Calculated properties

compound & space group & method & remark & formation energy from the elements [eV atom⁻¹] \\
\hline
SrPtSi$_{3}$ & I4mm, No. 107 & r²SCAN & - & -0.69 \\
ordered Bi$_{2}$Te$_{0.5}$Se$_{2.5}$ & Cm, No. 8 & r2SCAN+rVV10 & doubtful: it includes the strain energy of another functional's geometry & -0.42 \\
NbRuCu$_{4}$ & F$\bar{4}$3m, No. 216 & MS-B86bl & - & -0.02 \\
Ga$_{5}$Sb$_{3}$N$_{6}$As$_{2}$ & P3m1, No. 156 & r2SCAN-L & doubtful: it includes the strain energy of another functional's geometry & 0.06 \\
SiTe & F$\bar{4}$3m, No. 216 & RPA@r2SCAN & - & 0.72 \\
Y$_{2}$InSi & Amm2, No. 38 & HSE & doubtful: it includes the strain energy of another functional's geometry & -0.73 \\
SrMg$_{3}$Si$_{2}$ & Pn$\bar{3}$m, No. 224 & PBEsol+D3(BJ) & doubtful: it includes the strain energy of another functional's geometry & -0.06 \\
ZrPtGa & P63/mmc & GGA-PBEsol & - & -0.96 \\
SrZn$_{2}$As$_{2}$ & P$\bar{3}$m1, No. 164 & SevenNet-0 (machine-learned potential) & - & -0.67 \\
Al$_{5}$N$_{2}$As$_{2}$Sb & R3m, No. 160 & r²SCAN & - & -0.41 \\
Hf$_{3}$Ti$_{3}$MoW$_{2}$Cu$_{3}$ & Imm2, No. 44 & AM05 & doubtful: it includes the strain energy of another functional's geometry & -0.01 \\
TiPd$_{2}$Sn & I4/mmm, No. 139 & AM05 & - & -0.66 \\
TiSn$_{2}$ & I4/mcm, No. 140 & LDA & doubtful: it includes the strain energy of another functional's geometry & -0.27 \\
YSc$_{2}$In$_{3}$Te$_{6}$ & C2/m, No. 12 & MS2 & doubtful: it includes the strain energy of another functional's geometry & -0.90 \\
MgHg$_{7}$SSe$_{7}$ & P3m1, No. 156 & optB88-vdW & doubtful: it includes the strain energy of another functional's geometry & -0.26 \\
Hf$_{3}$ZrC$_{2}$N$_{2}$ & Pmm2, No. 25 & MACE-MPA-0 (machine-learned potential) & - & -1.46 \\
TaNbCSn & P-3m1 & r²SCAN & - & -0.46 \\
KLa$_{2}$TaS$_{4}$O$_{2}$ & P$\bar{1}$, No. 2 & vdW-DF2 & - & -2.44 \\
BaSnS3 & R-3c & MACE-MPA-0 (machine-learned potential) & - & -1.00 \\
Na$_{2}$InPb & F$\bar{4}$3m, No. 216 & GGA-PBEsol & - & -0.12 \\
In3AlSbP3 & Pmm2 & r²SCAN & - & -0.37 \\
TaV$_{3}$Nb$_{2}$Ru$_{2}$ & Fmmm, No. 69 & GGA-PBEsol & - & -0.20 \\
Ra$_{4}$Sr$_{2}$Se$_{3}$S$_{3}$ & C2, No. 5 & PET-MAD-S 1.6+D3(BJ) (machine-learned potential) & - & -2.31 \\
K$_{2}$Pt$_{3}$Te$_{4}$ & Fmmm, No. 69 & SCAN & doubtful: it includes the strain energy of another functional's geometry & -0.70 \\
SrYGa$_{2}$ & Amm2, No. 38 & WC & - & -0.53 \\
Bi$_{2}$P$_{2}$Te$_{4}$I$_{3}$Br & Cm, No. 8 & LDA & doubtful: it includes the strain energy of another functional's geometry & -0.31 \\
InGa$_{2}$N$_{2}$As & P3m1, No. 156 & r2SCAN+SOC & doubtful: it includes the strain energy of another functional's geometry & -0.19 \\
Cd3Zn3Se5Te & P3m1 & r2SCAN+SOC & doubtful: it includes the strain energy of another functional's geometry & -0.73 \\
Mg$_{2}$Zn$_{5}$S$_{5}$Te$_{2}$ & R3m, No. 160 & GGA-PBEsol & - & -0.82 \\
CoNi$_{3}$Pd$_{2}$ & P2/m, No. 10 & SevenNet-l3i5 (machine-learned potential) & - & 0.04 \\
In$_{6}$PAs$_{3}$Sb$_{2}$ & P$\bar{4}$m2, No. 115 & TM & - & -0.10 \\
Zr$_{3}$Te & P4/mmm, No. 123 & AM05+SOC & doubtful: it includes the strain energy of another functional's geometry & 0.25 \\